First-principles data

According to Boltzmann equation in r²SCAN+rVV10, La₄Pt₂I₃ (P3̄m1, trigonal) (remark: without scattering by electrons; metallic, and in good metals electrons carry most of the heat; the lattice part leaves out scattering by electrons, so may be too high) has a κph anisotropy ratio (max/min, 300 K, r2SCAN-BTE) of 6.06, a minimum over directions of the lattice thermal conductivity (LTC) at 300 K using r²SCAN with a dispersion correction of 0.345 W/mK and a directionally averaged lattice thermal conductivity κL at 300 K from the r2SCAN phonon BTE of 1.51 W/mK.

According to r2SCAN, In₃Sn (C2/m, monoclinic) has a mass density of 7.23 g/cm^3, a cohesive energy of 2.55 eV atom⁻¹ and a density of states at the Fermi energy of 0.45 per eV per atom.

According to r2SCAN, CuGaAl₄Se₈ (P4̄2m, tetragonal) has a bulk modulus B0 of 45 GPa.

According to HSEsol, GaAlSb₂ (R3m, rhombohedral) has an electronic dielectric constant of 11.78, a wavenumber of the lowest optical phonon at the Γ point of 49 cm^-1 and a maximum phonon frequency ω_max at Γ (with NAC) of 339 cm^-1.

According to r2SCAN, Ta5Mo3 (P4/mmm) has a ΔHf of -0.17 eV atom⁻¹.

According to r2SCAN, Sc₄SiTe₃ (P2/c, monoclinic) has a bulk modulus B0 of 67 GPa.

At the r²SCAN+rVV10 level, Nd₂SiP (Cmcm, orthorhombic) shows a mean atomic volume of 25.1 Å³ per atom.

According to r2SCAN, Li3CuNb4O12 (P1) has a static εr of 42.5.

Measurements on CuIn3Se5 (phase not stated) find a band gap of 1.21 eV (ordered vacancy compound, depends on preparation). At the r²SCAN+rVV10 level, CuIn₃Se₅ (P1, triclinic) shows a computed energy band gap of 0.55 eV.

According to r²SCAN+U, Cu₂NiTeO₆ (Ibca, orthorhombic) has a mass density of 6.24 g/cm^3 and a decomposition energy ΔEd (compound minus competing phases) of 12 meV/atom.

According to r²SCAN+rVV10, AgAsS (010) (Pnma, orthorhombic) has an E_vac − EF of 5.17 eV.

According to r²SCAN+rVV10, AgIn₃As₂S₂ (P4̄m2, tetragonal) has a bulk modulus B0 of 61 GPa.